DFT results

[RPBE//rev-vdW-DF2] the reaction Al(CH3CH(CH2)CH3)3* → Al(CH3CH(CH2)CH3)2* + CH3CH(CH2)CH3* on Al-terminated θ-CuAl2(001) precovered with 1.6 Me-amd per nm², 1.83 nm² cell, Me-amd: N,N'-dimethylacetamidinate: energy of the transition state relative to the gas-phase reactant = 1.30 eV
[r2SCAN+rVV10//rev-vdW-DF2] dissociation of Ru(acac)3* into Ru(acac)2* and acac* on Ru(0001) with 5.0 preadsorbed O atoms per nm², 1.59 nm² cell, acac: acetylacetonate (remark: the same calculation in rev-vdW-DF2 missed its lab check on clean surfaces' barriers; the barrier may be far too high, as the path may not begin at the reactant's lowest pose; any barrier to entering the layer is left out; DFT didn't follow the whole path): energy of the transition state relative to the gas-phase reactant = -1.98 eV
[r2SCAN+rVV10//rev-vdW-DF2] splitting of surface-bound HCOOH into surface-bound COOH and one H adatom on Mo(321) with C6H5C2H5 preadsorbed at an areal density of 1.2 nm⁻², 1.67 nm² cell, PhEt: ethylbenzene (remark: the same calculation in rev-vdW-DF2 missed its lab check on clean surfaces' barriers; any barrier to entering the layer is left out): energy of the transition state relative to the gas-phase reactant = -1.74 eV
[optB88-vdW//rev-vdW-DF2] the reaction Ni(CH2CHCH2)2* → Ni(CH2CHCH2)* + CH2CHCH2* on Ni-terminated δ-Ni2Si(100) (axes b < a < c) precovered with 2.9 N(CH3)2 per nm², 1.05 nm² cell (remark: the same calculation in rev-vdW-DF2 missed its lab check on clean surfaces' barriers; the layer rearranges into a higher form than its reference, and a lower one may exist; DFT didn't follow the whole path): energy of the transition state relative to the gas-phase reactant = -1.04 eV
[optB88-vdW//rev-vdW-DF2] SiHCl3* → SiCl3* + H* on Br-precovered, Si-terminated NbSi2(10-12) (6.5 Br/nm²), supercell area of 1.53 nm² (remark: the same calculation in rev-vdW-DF2 missed its lab check on clean surfaces' barriers; the barrier may be too high, as the path starts above the reactants' lowest state; the surface itself rearranges; the layer rearranges into a higher form than its reference, and a lower one may exist): energy of the transition state relative to the gas-phase reactant = 1.00 eV
[RPBE//rev-vdW-DF2] SiH3N(CH3)2(ads) → SiH2N(CH3)2(ads) + H(ads) on acac-precovered (2.6 nm⁻²) Co/Si-terminated CoSi(100), 1.56 nm² cell, acac: acetylacetonate (remark: any barrier to entering the layer is left out): energy of the transition state relative to the gas-phase reactant = 1.10 eV
[optB88-vdW//rev-vdW-DF2] reaction Rh(EtCp)(cod)* → Rh(cyclo[C(CHCH3)CHCHCHCH])(cod)* + H* on Rh(211) precovered with 11.2 H per nm², 1.78 nm² cell, cod: 1,5-cyclooctadiene (remark: the same calculation in rev-vdW-DF2 missed its lab check on clean surfaces' barriers): energy of the transition state relative to the gas-phase reactant = -1.53 eV, energy of the transition state less that on the clean surface, both relative to the gas = 1.05 eV
[RPBE//rev-vdW-DF2] reaction SiH3CH3* → CH3* + SiH3* on Si-terminated CoSi2(111) precovered with 3.4 (EtCp) per nm², supercell area of 1.49 nm² (remark: the layer has a lower arrangement that the search missed; only an estimate, as no saddle converged): energy of the transition state relative to the gas-phase reactant = 4.05 eV
[RPBE//rev-vdW-DF2] SiH2I2* → SiH2I* + I* on Cl-precovered, Si-terminated tetragonal MoSi2(112) (8.1 Cl/nm²), supercell area of 1.24 nm² (remark: the layer has a lower arrangement that the search missed; the surface itself rearranges; the layer rearranges into a higher form than its reference, and a lower one may exist; may include a further rebuilding of the surface; the barrier may be too low, as DFT didn't follow the whole path): energy of the transition state relative to the gas-phase reactant = 3.10 eV
[optB88-vdW//rev-vdW-DF2] Si3H8* → SiH3SiHSiH3* + H* on F-precovered, Si-terminated TaSi2(10-12) (15.7 F/nm²), supercell area of 1.53 nm² (remark: the same calculation in rev-vdW-DF2 missed its lab check on clean surfaces' barriers; the layer has a lower arrangement that the search missed; the surface itself rearranges; counts from the reactant's rearranged layer; the top may be too high, as its layer is in a higher form than the reactant's; the search may have missed a lower arrangement of the layer; may include a further rebuilding of the surface): energy of the transition state relative to the gas-phase reactant = 0.72 eV
[optB88-vdW//rev-vdW-DF2] dissociation of Si2Cl6* into SiCl2SiCl3* and Cl* on the Si-terminated C54 TiSi2(111) surface precovered with 13.2 F atoms/nm², supercell area of 1.36 nm² (remark: the same calculation in rev-vdW-DF2 missed its lab check on clean surfaces' barriers; the layer has a lower arrangement that the search missed; the surface itself rearranges; counts from the reactant's rearranged layer; the top may be too high, as its layer is in a higher form than the reactant's; the search may have missed a lower arrangement of the layer; may include a further rebuilding of the surface; the layer is metastable; the barrier may be too low, as DFT didn't follow the whole path): energy of the transition state relative to the gas-phase reactant = 0.58 eV
[RPBE//rev-vdW-DF2] reaction AlH(CH3)2* → AlH(CH3)* + CH3* on Al/Ni-terminated NiAl(110) precovered with 3.0 (EtCp) per nm², supercell area of 1.64 nm² (remark: the saddle has no imaginary mode on a rigid slab; any barrier to entering the layer is left out): energy of the transition state relative to the gas-phase reactant = 0.20 eV
[optB88-vdW//rev-vdW-DF2] reaction Ir(EtCp)(cod)* → Ir(cyclo[C(CHCH3)CHCHCHCH])(cod)* + H* on Ir(111) precovered with 3.7 CO per nm², 1.61 nm² cell, cod: 1,5-cyclooctadiene (remark: the same calculation in rev-vdW-DF2 missed its lab check on clean surfaces' barriers; any barrier to entering the layer is left out): energy of the transition state relative to the gas-phase reactant = -0.89 eV
[rev-vdW-DF2] reaction Al(N(CH3)2)3* → Al(N(CH3)2)2* + N(CH3)2* on Al-terminated RuAl(100) precovered with 2.5 (Cp) per nm², supercell area of 1.61 nm² (remark: this method missed its lab check on clean surfaces' barriers; any barrier to entering the layer is left out): energy of the transition state relative to the gas-phase reactant = -0.01 eV
[optB88-vdW//rev-vdW-DF2] reaction Ni(iPr-amd)2* → Ni(iPr-amd)* + iPr-amd* on Ni/Si-terminated NiSi(010) (axes b < a < c), iPr-amd: N,N'-diisopropylacetamidinate (remark: the same calculation in rev-vdW-DF2 missed its lab check): energy of the transition state relative to the gas-phase reactant = -3.52 eV
[r2SCAN+rVV10//rev-vdW-DF2] SiH3–H bond-breaking step SiH4* → SiH3* + H* on Si-terminated NiSi2(111) with 7.8 CO nm⁻² preadsorbed, supercell area of 1.15 nm² (remark: the same calculation in rev-vdW-DF2 missed its lab check on clean surfaces' barriers; the layer has a lower arrangement that the search missed; counts from the reactant's rearranged layer; the top may be too high, as its layer is in a higher form than the reactant's; the layer is metastable; only an estimate, as no saddle converged): energy of the transition state relative to the gas-phase reactant = 0.42 eV
[optB88-vdW//rev-vdW-DF2] reaction Al(C2H5)3* → Al(C2H5)2* + C2H5* on Al-terminated γ-TiAl(110) precovered with 6.6 C2H5 per nm², supercell area of 1.37 nm² (remark: the same calculation in rev-vdW-DF2 missed its lab check on clean surfaces' barriers; the barrier may be too high, as the path starts above the reactants' lowest state; the saddle has no imaginary mode on a rigid slab; the surface itself rearranges; the layer rearranges into a higher form than its reference, and a lower one may exist; may include a further rebuilding of the surface): energy of the transition state relative to the gas-phase reactant = 2.50 eV
[r2SCAN+rVV10//rev-vdW-DF2] dissociation of SiCl4* into SiCl3* and Cl* on the Si-terminated (112) surface of tetragonal WSi2 precovered with 14.5 Si/nm², supercell area of 1.24 nm² (remark: the same calculation in rev-vdW-DF2 missed its lab check on clean surfaces' barriers; the search may have missed a lower arrangement of the layer; the saddle is mainly another motion than the bond's breaking): energy of the transition state relative to the gas-phase reactant = 0.07 eV
[r2SCAN+rVV10//rev-vdW-DF2] reaction Al(C2H5)2(Cp)* → Al(C2H5)(Cp)* + C2H5* on Al/Cu-terminated η2-CuAl(001) (axes b < c < a) (remark: the same calculation in rev-vdW-DF2 missed its lab check): energy of the transition state relative to the gas-phase reactant = -1.49 eV
[RPBE//rev-vdW-DF2] elementary step Co(CO)3(NO)* → Co(CO)3* + NO* on CoAl(110) (Al/Co termination) precovered with 4.4 CH3 per nm², supercell area of 0.91 nm² (remark: the barrier may be too high, as the path starts above the reactants' lowest state; the saddle has no imaginary mode on a rigid slab; the layer rearranges into a higher form than its reference, and a lower one may exist): energy of the transition state relative to the gas-phase reactant = 0.20 eV
[optB88-vdW//rev-vdW-DF2] bond scission RuCl2(CO)3* → RuCl(CO)3* + Cl* on Ru/Si-terminated CsCl-structure RuSi(110) bearing 6.2 coadsorbed CH3 per nm², supercell area of 0.97 nm² (remark: the same calculation in rev-vdW-DF2 missed its lab check on clean surfaces' barriers; the barrier may be too high, as the path starts above the reactants' lowest state; the saddle has no imaginary mode on a rigid slab; the surface itself rearranges; the layer rearranges into a higher form than its reference, and a lower one may exist): energy of the transition state relative to the gas-phase reactant = -0.70 eV, energy of the transition state less that on the clean surface, both relative to the gas = 2.11 eV
[optB88-vdW//rev-vdW-DF2] Al(CH3CH(CH2)CH3)2(C5H5)_ads → Al(CH3CH(CH2)CH3)2_ads + C5H5_ads on the Al-terminated Ni2Al3 (10-11) surface (remark: the same calculation in rev-vdW-DF2 missed its lab check): energy of the transition state relative to the gas-phase reactant = -1.91 eV